Simulation summary

With r²SCAN+SOC, we obtain for Ti2ZnGe3 (space group Amm2) (-1% biaxial strain in the (100) plane) a computed electronic band gap of 0.00 eV.

Calculations on ReVS3Te (space group P3m1, trigonal) with DFT-LDA yield a computed electronic band gap of 0.00 eV.